{"formula": "phosphosilicate glass (P/Si molar ratio 0.125, simulated as Si32P4O74)", "case": "reaction P=O + NH3 → P(NH2)-OH of one molecule with one P=O bond, at one 1.45 Å bond picked for a low transition state, with the attacked P bonded to 4 O, and the double bond's O to 1 P, in the product", "xc": "r2SCAN+rVV10", "remark": "the glass is a bond-switching model", "Bader charge of the attacked P [e]": 3.71, "Bader charge of the double bond's O [e]": -1.38, "Bader charge of the molecule's N [e]": -1.51, "Bader charge of the transferred H [e]": 0.64}